Relaxed structures from a DFT study of interstitial Cr in GaAlAs2 (P-4m2)

They can include metastable forms and reference structures, such as a clean host or a free molecule. Learned potentials proposed many of the starting structures, and made any amorphous part.

A periodic cell (Al12As24CrGa12, charge -1, atomic moments summing to 2.9 μB), relaxed in r2SCAN with forces of up to 0.13 eV/Å left:
49
Lattice="-4.0142 -8.0284 -5.6691 4.0142 -8.0284 5.6691 -8.0284 4.0142 5.6691" pbc="T T T"
Ga -3.947 -8.059 -5.555
Al -1.998 -10.045 -2.802
Al -2.066 -6.005 -2.779
Al -6.167 -6.024 -2.736
As -1.942 -12.049 -1.395
As -6.053 -8.045 -1.38
As -1.981 -8.022 -1.417
As -6.007 -3.993 -1.4
As -1.982 -3.992 -1.408
Ga -3.971 -12.052 -0.009
Ga -3.994 -8.015 0
Ga 0.016 -8.009 0.027
Ga -8.018 -4.018 -0.018
Ga -3.982 -4.002 0.008
Ga 0.01 -4.026 0.035
Ga 0.058 -12.026 0.095
As -3.949 -10.036 1.369
As 0.035 -10.002 1.432
As -8.065 -6.018 1.398
As -4.008 -6.007 1.412
As 0.029 -6.019 1.448
As -8.092 -1.98 1.404
As -4.023 -2.004 1.421
As 0.01 -2.047 1.459
As -0.163 -14.052 1.645
Al -5.951 -10.042 2.719
Al -1.975 -10.043 2.82
Al -6.043 -5.974 2.776
Al -1.999 -6.018 2.831
Al -6.035 -2 2.832
Al -2.013 -2.001 2.842
Al 2.039 -6.036 2.881
As -5.929 -12.072 4.085
As -5.928 -7.997 4.07
As -1.958 -8.037 4.222
As -6.031 -4.006 4.226
As -1.99 -4.015 4.242
As -6.037 -0.003 4.24
As 2.081 -8.04 4.295
Cr -6.38 -10.033 5.609
Ga -3.984 -8.005 5.595
Ga 0.05 -8.042 5.666
Ga -4.003 -4.016 5.653
Ga -4.038 -0.031 5.702
As -4.046 -6.033 7.045
As -0.036 -6.035 7.07
As -4.023 -2.038 7.09
Al -2.051 -6.064 8.451
Al -6.002 -6.004 8.521

A periodic cell (Al12As24CrGa12, charge +1, atomic moments summing to 3.8 μB), relaxed in r2SCAN with forces of up to 0.13 eV/Å left:
49
Lattice="-4.0142 -8.0284 -5.6691 4.0142 -8.0284 5.6691 -8.0284 4.0142 5.6691" pbc="T T T"
Cr -4.019 -8.03 -2.852
Al -6.049 -5.995 -2.832
As -2.025 -12.046 -1.427
As -6.091 -8.029 -1.377
As -1.938 -8.023 -1.38
As -6.022 -4.008 -1.419
As -2.035 -4.014 -1.432
Ga -4.012 -8.032 0.046
Ga -8.027 -4.01 -0.004
Ga -4.025 -4.01 0.004
As -0.006 -13.98 1.368
As -4.011 -10.049 1.426
As 0.002 -10.044 1.447
As -8.02 -6.005 1.425
As -4.008 -6.01 1.42
As 0.004 -6.018 1.448
As -0.002 -2.078 1.366
As -8.02 -2.008 1.409
As -4.016 -2.006 1.415
Al -6.017 -10.036 2.835
Al -2.014 -10.032 2.845
Al -10.017 -6.038 2.834
Al -6.01 -6.024 2.831
Al -2.014 -6.025 2.845
Al -10.012 -1.987 2.821
Al -6.018 -2.015 2.825
Al -2.03 -2.035 2.838
As -6.009 -12.041 4.239
As -5.997 -8.028 4.231
As -2.005 -8.029 4.244
As 1.988 -8.035 4.24
As -6.001 -4.017 4.233
As -1.998 -4.021 4.25
As -6.022 0.001 4.216
Ga -8.019 -7.941 5.595
Ga -8.036 -0.093 5.595
Ga -4.003 -8.026 5.67
Ga -0.007 -8.032 5.67
Ga -7.932 -4.016 5.731
Ga -4.003 -4.026 5.665
Ga -0.002 -4.018 5.677
Ga -4.105 -0.005 5.737
As -4.009 -6.025 7.085
As -0.004 -6.028 7.082
As -4.01 -2.031 7.098
Al -6.001 -6.023 8.501
Al -2.006 -6.009 8.494
Al -6.007 -2.012 8.513
Ga -4.016 -4.014 11.283

A periodic cell (Al12As24CrGa12, charge +3, atomic moments summing to 2.7 μB), relaxed in r2SCAN:
49
Lattice="-4.0142 -8.0284 -5.6691 4.0142 -8.0284 5.6691 -8.0284 4.0142 5.6691" pbc="T T T"
Al -2.006 -10.02 -2.826
Al -6.106 -6.027 -2.798
Al -2.013 -6.025 -2.717
As -2.028 -12.041 -1.437
As -6.003 -8.038 -1.432
As -1.994 -8.05 -1.39
As -5.966 -4.007 -1.427
As -1.996 -3.999 -1.387
Ga -0.086 -11.934 -0.001
Ga -4.015 -8.024 -0.003
Ga 0.001 -8.006 0.022
Ga -7.946 -4.11 -0.023
Ga -3.99 -4.027 0.03
Ga 0.005 -4.029 0.017
Ga -0.082 -0.099 0.007
As -3.997 -10.036 1.404
As -8.038 -6.06 1.422
As -3.995 -6.043 1.429
As 0.005 -6.017 1.435
As -8.01 -2.01 1.446
As -4.006 -2.01 1.419
As 0.004 -2.037 1.448
As -0.004 -14.046 1.451
As -0.002 -10.006 1.455
Al -6.027 -10.03 2.716
Al -2.02 -10.025 2.839
Al -1.994 -6.01 2.839
Al -6.017 -5.936 2.763
Al -2.013 -2.016 2.837
Al 1.999 -10.043 2.859
Al -5.95 -2.018 2.873
As -6.007 -12.073 4.235
As -6.021 -7.993 4.245
As -1.986 -8.023 4.241
As 1.989 -8.015 4.239
As -2.008 -4.012 4.24
As -6.034 -4.027 4.271
As -6.032 0.003 4.259
Cr -6.039 -10.037 5.643
Ga -4 -4.008 5.642
Ga -4.003 -0.013 5.637
Ga -0.002 -8.041 5.677
Ga -3.938 -7.944 5.664
Ga -0.017 -4.003 5.651
As -4.041 -5.985 7.103
As -0.004 -6.007 7.066
As -4.035 -2.011 7.064
Al -2.015 -6.106 8.431
Al -6.019 -2 8.495

A periodic cell (Al12As24CrGa12, charge +4, net moment 2 μB), relaxed in DD-RSH-CAM with forces of up to 0.12 eV/Å left:
49
Lattice="-4.0142 -8.0284 -5.6691 4.0142 -8.0284 5.6691 -8.0284 4.0142 5.6691" pbc="T T T"
Al -2.013 -10.011 -2.834
Al -6.103 -6.036 -2.77
Al -2.006 -6.022 -2.711
As -2.036 -12.033 -1.448
As -6.004 -8.051 -1.419
As -2.001 -8.05 -1.387
As -5.97 -4.01 -1.428
As -1.999 -3.997 -1.393
Ga -0.101 -11.951 -0.004
Ga -4.021 -8.01 0.003
Ga -0.007 -8.005 0.024
Ga -7.941 -4.1 -0.009
Ga -3.995 -4.023 0.022
Ga 0.002 -4.021 0.007
Ga -0.096 -0.092 -0.005
As -3.977 -10.033 1.409
As -8.032 -6.059 1.438
As -3.991 -6.031 1.441
As 0 -6.008 1.44
As -4.013 -2.012 1.423
As 0.004 -2.033 1.45
As -0.045 -14.049 1.463
As 0.006 -10.01 1.457
As -8.008 -2.016 1.458
Al -6.017 -10.032 2.707
Al 2.007 -10.055 2.842
Al -2.01 -10.033 2.838
Al -1.995 -6.003 2.839
Al 1.997 -6.016 2.823
Al -6.013 -5.929 2.774
Al -2.019 -2.014 2.83
Al -5.943 -2.014 2.89
As -6.009 -12.094 4.191
As -6.025 -7.974 4.208
As -1.982 -8.021 4.231
As 1.984 -8.025 4.217
As -2.01 -4.006 4.247
As -6.04 -4.017 4.276
As -6.027 0.001 4.255
Ga -4.008 -4.008 5.648
Ga -0.021 -4.009 5.649
Ga -4.007 -0.008 5.644
Cr -6.035 -10.048 5.662
Ga -3.928 -7.952 5.666
Ga 0.003 -8.048 5.663
As -4.026 -5.986 7.11
As 0.022 -6.018 7.064
As -4.037 -2.005 7.08
Al -1.992 -6.111 8.425
